Calculated properties

formula  space group  theory  result
LiTaIrAl  F4̄3m  PET-MAD-S 1.6 (machine-learned potential)  frequency of the lowest Γ-point optical mode (negative values denote imaginary frequencies) 170.9 cm^-1
TiMo₃  Immm  AM05  volume 15 Å3/atom